Calculated properties

At the rVV10 level, SnPS3 (R-3, No. 148) (-1% uniaxial strain along [11-20]) (remark: without LO-TO splitting) shows a highest phonon wavenumber at q = 0 (without LO–TO splitting) of 518 cm^-1.
According to PET-OMAD-S (machine-learned potential), Pt3Ag5 (R-3m, No. 166) has a shear modulus (VRH average) of 52.85 GPa, a modulus of elasticity (Hill average) of 143.3 GPa, a single-crystal elastic constant C11 of 272.7 GPa, a single-crystal elastic constant C12 of 131.5 GPa, a single-crystal elastic constant C13 of 109.0 GPa and a single-crystal elastic constant C33 of 249.6 GPa.
At the HISS+SOC level, BaCaAg2AsP (C2/m, No. 12) shows an average volume per atom of 24 Å³ per atom.
At the DFT-PBEsol level, Al5As3Sb2 (Imm2) (+1% biaxial strain in the (001) plane) (remark: without LO-TO splitting) shows a highest phonon wavenumber at q = 0 (without LO–TO splitting) of 347 cm^-1.
According to DFT-PBEsol, La4Fe2Zn2BC (I4/mmm, No. 139) has a DOS near EF (about ±0.2 eV) of 0.894 states/eV per atom, a DOS spin polarization near EF of -16.68 % and a largest atomic spin magnetic moment of 0.466 Bohr magnetons.
According to HSE06+BSE, BeZnTe2 (P3m1) (-0.75% biaxial strain in the (0001) plane) has an index of refraction n at a wavelength of 589 nm accounting for electron-hole attraction of 3.116.
At the HSE03+SOC level, Mo4AlPt3 (Amm2, No. 38) shows an average volume per atom of 15 Å³ per atom.
At the DFT-r2SCAN level, CdMg4S4Se (R3m, No. 160) (remark: without LO-TO splitting) shows a highest phonon wavenumber at q = 0 (without LO–TO splitting) of 396 cm^-1.
According to DFT-PBEsol, TaWO4 (P-421m) (remark: without LO-TO splitting) has a highest phonon wavenumber at q = 0 (without LO–TO splitting) of 742 cm^-1.
According to r2SCAN+D3(BJ), Na3H2F (P-3m1) has a relative permittivity εr (electronic contribution, averaged over directions) of 2.465, a zero-frequency electronic refractive index (directional average) of 1.570 and a double refraction (ne − no) of -0.040.
At the DFT-HSE06 level, Hf3NbRu2Zn2 (I4mm, No. 107) shows a ΔHf of -0.4 eV/atom.
According to MN12-SX, SrZrPd2 (P4/mmm, No. 123) has a DOS near EF (about ±0.2 eV) of 0.523 states/eV per atom.
At the DFT-PBEsol level, MgCdPd3Si (R3m, No. 160) (remark: without LO-TO splitting) shows a highest phonon wavenumber at q = 0 (without LO–TO splitting) of 368 cm^-1.
According to optPBE-vdW, CaPdAu (Imma, No. 74) (remark: doubtful: it includes the strain energy of another functional's geometry) has a ΔHf of -0.7 eV/atom.
According to DFT-PBEsol, TlSbCl6 (C2/m, No. 12) (remark: without LO-TO splitting) has a highest phonon wavenumber at q = 0 (without LO–TO splitting) of 337 cm^-1.
At the DFT-r2SCAN level, BaBi2ZrO6 (R-3, No. 148) shows a lattice parameter a of 6.431 Å, a lattice constant c of 14.72 Å, a mass per unit volume of 7.016 g cm⁻³, a mean nearest-neighbor separation of 2.203 Å, a shortest O–neighbor distance in the first coordination shell of 2.120 Å and a longest O–neighbour distance in the first coordination sphere of 2.120 Å.